HSE06 run on rhombohedral LaCsS2 in R-3m, No. 166, Cd incorporated on the La sublattice, 1 in 7 finished: calculated widest gap near the Fermi level = 2.882 eV, calculated gap between filled and empty levels = 0.192 eV, net spin moment of the cell = 1 μB, largest spin moment on one atom = 0.098 μB
PBEsol run on CdAs2 in I4122 finished: calculated widest gap near the Fermi level = 0.257 eV, calculated gap between filled and empty levels = 0.257 eV; vs observed: band gap = 1.0 eV (approximate value, crystalline)
HSE06+D3(BJ) run on NbVO5 in Cc finished: calculated widest gap near the Fermi level = 3.416 eV, calculated gap between filled and empty levels = 3.416 eV
PBEsol run on YAlO3 in Imma finished: calculated widest gap near the Fermi level = 4.357 eV, calculated gap between filled and empty levels = 4.357 eV
HSE06 run on monoclinic Ga3InCu4O8 in P2/m, No. 10, neutral antisite In on the Ga sublattice (site 2 of 3), 32-atom cell finished: calculated widest gap near the Fermi level = 2.149 eV, calculated gap between filled and empty levels = 2.149 eV
HSE06@PBE run on hexagonal ordered AlSe0.5S0.5 in P-6m2, No. 187, neutral Se monovacancy, 32-atom cell finished: calculated widest gap near the Fermi level = 1.333 eV, calculated gap between filled and empty levels = 1.333 eV
PBE run on InAlAs2 in R3m, under -1.2% of biaxial strain in the (0001) plane ({111} on the underlying cubic axes) finished: calculated widest gap near the Fermi level = 0.410 eV, calculated gap between filled and empty levels = 0.410 eV
HSE06@PBE run on corundum-type indium oxide in R-3c, No. 167 finished: calculated widest gap near the Fermi level = 2.392 eV, calculated gap between filled and empty levels = 2.392 eV; vs observed: optical gap = 3.7 eV (corundum (α))